Computed values

| Formula | Symmetry | Case | Method | Remark | top zone-centre optical mode [cm^-1] |
|---|---|---|---|---|---|
| HfSe<sub>2</sub>I<sub>2</sub> | C2/m, no. 12 | - | HSE06+D3 | without LO-TO splitting | 330 |
| AgSb<sub>2</sub>Sn | P4mm, no. 99 | - | PET-OMat-S (machine-learned potential) | without LO-TO splitting | 99 |
| AuBiF<sub>6</sub> | Fm-3m, no. 225 | - | DFT (PBEsol) | doubtful: a missing or small moment may come from starting with too little spin, or none; without LO-TO splitting | 420 |
| SrRh2As2 | I4/mmm | - | DFT (r2SCAN) | without LO-TO splitting | 243 |
| HgZn3S2Se2 | Pm | +2% uniaxial strain along [100] | MACE-MPA-0 (machine-learned potential) | without LO-TO splitting | 286 |
| Ba<sub>2</sub>GeS<sub>4</sub> | P2<sub>1</sub>/m, no. 11 | - | PET-OMat-S (machine-learned potential) | without LO-TO splitting | 385 |
| Sr3Al2As3P | C2 | +1.2% uniaxial strain along [100] | DFT (PBEsol) | without LO-TO splitting | 387 |
| CdBa<sub>3</sub>O<sub>4</sub> | Cmmm, no. 65 | - | PBEsol+D3 | without LO-TO splitting | 450 |
| Al<sub>2</sub>Ga<sub>3</sub>TlP<sub>6</sub> | P3m1, no. 156 | - | GFN1-xTB (tight binding) | without LO-TO splitting | 399 |
| SrPbSO6 | P312 | - | SevenNet-l3i5+D3(BJ) (machine-learned potential) | without LO-TO splitting | 670 |
| ordered HgSnAs<sub>1.5</sub>Sb<sub>0.5</sub> | C2, no. 5 | - | DFT (PBEsol) | without LO-TO splitting | 216 |
| chalcopyrite SnCdSb<sub>2</sub> | - | +2.4% biaxial strain in the (100) plane, other dimensions held | DFT (PBEsol) | without LO-TO splitting | 166 |